{"formula": "TiTaCo8Cu2", "sg": "No. 160", "case": "uniaxial strain ∥ [0001]: -3%", "xc": "DFT-r2SCAN", "remark": "doubtful", "density of states within about 0.4 eV of the Fermi energy [states/eV per atom]": 0.899, "DOS spin polarization near E_F [%]": -53.09, "highest spin moment of any atom [Bohr magnetons]": 1.676}
{"formula": "ZrTaCu2", "sg": "No. 99", "case": "under 2 GPa", "xc": "DFT-PBEsol", "density of states within about 0.4 eV of the Fermi energy [states/eV per atom]": 0.874}
{"formula": "ZrMoSi4", "sg": "Cmme", "xc": "LAK", "density of states within about 0.4 eV of the Fermi energy [states/eV per atom]": 0.236}
{"formula": "Si5C7", "sg": "No. 38", "xc": "r²SCAN+rVV10", "density of states within about 0.4 eV of the Fermi energy [states/eV per atom]": 0.206}
{"formula": "TaCuAl", "sg": "Amm2", "case": "at 4 GPa", "xc": "DFT-PBEsol", "density of states within about 0.4 eV of the Fermi energy [states/eV per atom]": 0.557}
{"formula": "LiCdC12", "sg": "No. 191", "xc": "DFT (LDA)", "density of states within about 0.4 eV of the Fermi energy [states/eV per atom]": 0.137}
{"formula": "LiMn2O4", "sg": "No. 74", "xc": "DFT-r2SCAN", "remark": "not the ground state", "density of states within about 0.4 eV of the Fermi energy [states/eV per atom]": 0.210, "DOS spin polarization near E_F [%]": 98.89, "highest spin moment of any atom [Bohr magnetons]": 3.010}
{"formula": "MnFe2CoNi8", "sg": "Pmm2", "case": "+1.6% biaxial strain in the (010) plane", "xc": "DFT-PBE", "density of states within about 0.4 eV of the Fermi energy [states/eV per atom]": 0.863, "DOS spin polarization near E_F [%]": -41.45, "highest spin moment of any atom [Bohr magnetons]": 3.324, "E(ε) − E(0) [meV/atom]": 4.447, "mean in-plane stress σ_∥ (positive = tensile) [GPa]": 3.722}
{"formula": "Hf5ZrN6", "sg": "No. 10", "case": "+2% biaxial strain parallel to (001), zero out-of-plane strain", "xc": "DFT-PBEsol", "density of states within about 0.4 eV of the Fermi energy [states/eV per atom]": 0.295, "E(ε) − E(0) [meV/atom]": 17.73, "mean in-plane stress σ_∥ (positive = tensile) [GPa]": 12.11}
{"formula": "LuCu4Al8", "sg": "No. 139", "case": "biaxial ε_∥ = +1%, (001) plane", "xc": "MS2", "density of states within about 0.4 eV of the Fermi energy [states/eV per atom]": 0.257}
{"formula": "Ta3Mo3C4", "sg": "No. 156", "xc": "DFT-r2SCAN", "density of states within about 0.4 eV of the Fermi energy [states/eV per atom]": 0.450}
{"formula": "Sn2SiGeTe8", "sg": "No. 47", "xc": "DFT-r2SCAN", "density of states within about 0.4 eV of the Fermi energy [states/eV per atom]": 0.697}